SiO$_2$ (amorphous, surface OH: 4.1 nm⁻²), band of the bend of OH bonded to Si (mixed with the Si-O stretch of OH bonded to Si; the lower in wavenumber of 2 such; 2 modes per cell) at the reacting site before the step O-H* + O-HfCl3* → (O)2HfCl2* + HCl (earlier: HfCl4 binds at O-H and loses Cl as HCl), 1.5 nm² cell; GGA-PBEsol (remark: not checked against measurements; one small patch, and a learned potential made the glass; rough, from few k-points); infrared intensity per cell, sum of the two in-plane polarizations 590 km/mol
otherwise H-covered Si(110), band of the bend of SiH bonded to three Si (4 modes per cell) at the reacting site before the step SiH3* → SiH* + H2(g) (at two bonded surface atoms (Si-SiH3 and Si-H)), 1.3 nm² cell; r2SCAN+rVV10 (remark: not checked against measurements; this method's intensities are noisy on Si and Ge, and weak ones by twofold or more); infrared band strength per cell for out-of-plane polarisation 1.9 km/mol